Calculated properties

formula  case  theory  remark  energy released on relaxing charge state 0 from the equilibrium geometry of charge state -1 to its own [eV]
m-HfO$_{2}$  calcium at the hafnium position, spin magnetic moments of 0 and 1 μB in charge states 0 and -1, respectively, metastable in charge state -1  DD-r²SCAN  one charge is never the lowest (negative U); from an extrapolated curve; such values missed their lab check  2.92